DFT results

Fe<sub>4</sub>CaSrAs<sub>4</sub> (space group Cmmm, orthorhombic) | PBE (remark: doubtful) | energy of mixing from SrFe2As2 and CaFe2As2 in the I4/mmm structure: 9.869 meV/atom